formula; symmetry; functional; result
Ca2Ir2Pt; Immm, orthorhombic; r2SCAN; "d_NN(Ir–Ir) 2.42 angstrom; shortest Ir–Pt bond length 2.66 angstrom; shortest Ca–Ir bond length 3.01 angstrom"
Mg2Pd2In3; C2/m, monoclinic; r2SCAN; "shortest Pd–In bond length 2.68 angstrom; shortest Mg–Pd bond length 2.80 angstrom"
Sr2Mn2O4Se; Pnma, orthorhombic; r2SCAN; "shortest Mn–O bond length 1.89 angstrom; shortest Sr–O bond length 2.46 angstrom; shortest Mn–Se bond length 2.73 angstrom"
Tl2NbOF5; I4mm; r2SCAN+rVV10; "shortest Nb–O bond length 1.77 angstrom; shortest Nb–F bond length 1.94 angstrom; shortest Tl–F bond length 2.90 angstrom"
Cs3Ce2YSe6; C2/m, monoclinic; r2SCAN+rVV10; "shortest Y–Se bond length 2.90 angstrom; shortest Ce–Se bond length 2.99 angstrom; shortest Cs–Se bond length 3.58 angstrom"
Sc2Mn3Co; Cmcm, orthorhombic; r2SCAN; "d_NN(Mn–Mn) 2.51 angstrom; shortest Mn–Co bond length 2.54 angstrom; shortest Sc–Co bond length 2.91 angstrom"
K3Y2RhO6; C2/m, monoclinic; r2SCAN; "shortest Rh–O bond length 2.16 angstrom; shortest Y–O bond length 2.28 angstrom; shortest K–O bond length 2.67 angstrom"
Y2MgAl; P4/mmm, tetragonal; r2SCAN; "shortest Y–Al bond length 3.20 angstrom; shortest Y–Mg bond length 3.20 angstrom"
NaBeInBr4; P21/m, monoclinic; r2SCAN+rVV10; "shortest Be–Br bond length 2.18 angstrom; shortest Na–Br bond length 2.91 angstrom; shortest In–Br bond length 3.22 angstrom"
CaGa2SnO6; R3, rhombohedral; r2SCAN; "shortest Ga–O bond length 1.91 angstrom; shortest Sn–O bond length 2.07 angstrom; shortest Ca–O bond length 2.25 angstrom"
Sr2MgAs2; Ibam, orthorhombic; r2SCAN+rVV10; "shortest Mg–As bond length 2.65 angstrom; shortest Sr–As bond length 3.11 angstrom"
Pt2AgSn; P4/mmm; r2SCAN; "shortest Pt–Ag bond length 2.86 angstrom; shortest Pt–Sn bond length 2.86 angstrom"
BaSr11Al4O16F4; P422, tetragonal; r2SCAN; "shortest Al–O bond length 1.77 angstrom; shortest Sr–O bond length 2.46 angstrom; shortest Sr–F bond length 2.52 angstrom; shortest Ba–F bond length 2.86 angstrom"
MgZr2Ag; P4mm, tetragonal; r2SCAN; "shortest Mg–Ag bond length 2.83 angstrom; shortest Zr–Ag bond length 3.04 angstrom; d_NN(Zr–Zr) 3.13 angstrom"
Na2PuO2Cl4; C2/m; r2SCAN; "shortest Pu–O bond length 1.73 angstrom; shortest Pu–Cl bond length 2.69 angstrom; shortest Na–Cl bond length 2.92 angstrom"
CePuVN4; P-1, triclinic; r2SCAN; "shortest V–N bond length 1.76 angstrom; shortest Pu–N bond length 2.17 angstrom; shortest Ce–N bond length 2.21 angstrom"
Co2RhPt3; Cmmm; r2SCAN; "shortest Co–Pt bond length 2.64 angstrom; shortest Co–Rh bond length 2.67 angstrom"
ZrPd3In2; P-3m1; r2SCAN; "shortest Pd–In bond length 2.78 angstrom; shortest Zr–Pd bond length 2.83 angstrom"
CoPdSb4; P2/m; r2SCAN; "shortest Co–Sb bond length 2.48 angstrom; shortest Pd–Sb bond length 2.69 angstrom"
La6ScSe8; Fm-3m, cubic; r2SCAN+rVV10; "shortest Sc–Se bond length 2.81 angstrom; shortest La–Se bond length 3.01 angstrom"
K4Cu3MgF12; Cmmm, orthorhombic; r2SCAN+U; "shortest Cu–F bond length 1.93 angstrom; shortest Mg–F bond length 1.94 angstrom; shortest K–F bond length 2.77 angstrom"
Na2RuO4; P21/c, monoclinic; r2SCAN; "shortest Ru–O bond length 1.76 angstrom; shortest Na–O bond length 2.32 angstrom"
PrOF; R-3m; r2SCAN; "shortest Pr–O bond length 2.39 angstrom; shortest Pr–F bond length 2.55 angstrom"
Zr3Mn2Cu; P4/mmm; r2SCAN; "shortest Zr–Cu bond length 2.83 angstrom; shortest Zr–Mn bond length 2.91 angstrom"
CoNi2; P-3m1, trigonal; r2SCAN; "d_NN(Co–Co) 2.45 angstrom; d_NN(Ni–Ni) 2.45 angstrom"
NbCuGe; I4/mmm, tetragonal; r2SCAN; "shortest Cu–Ge bond length 2.48 angstrom; shortest Nb–Ge bond length 2.63 angstrom"
Nb4Fe4Si7; I4/mmm, tetragonal; r2SCAN; "shortest Fe–Si bond length 2.32 angstrom; d_NN(Si–Si) 2.38 angstrom; shortest Nb–Si bond length 2.65 angstrom"
Ba3UVS6; R-3c; r2SCAN+rVV10; "shortest V–S bond length 2.54 angstrom; shortest U–S bond length 2.72 angstrom; shortest Ba–S bond length 3.15 angstrom"
Nb12In3Ga; Pmmm, orthorhombic; r2SCAN; "d_NN(Nb–Nb) 2.49 angstrom; shortest Nb–Ga bond length 2.85 angstrom; shortest Nb–In bond length 2.94 angstrom"
(NH4)2Fe(SO4)2·6H2O; P21/c; r2SCAN+U+rVV10; "shortest H–O bond length 0.98 angstrom; shortest N–H bond length 1.02 angstrom; shortest S–O bond length 1.47 angstrom; shortest Fe–O bond length 2.10 angstrom"
WFeP; Pnma; r2SCAN; "shortest Fe–P bond length 2.19 angstrom; shortest W–P bond length 2.43 angstrom"
Ba2FeF6; Cmce, orthorhombic; r2SCAN+U; "shortest Fe–F bond length 1.96 angstrom; shortest Ba–F bond length 2.65 angstrom"